{"formula": "Cd₂CaCs₂S₄", "sg": "#12", "xc": "r2SCAN meta-GGA", "static dielectric constant κ": 11}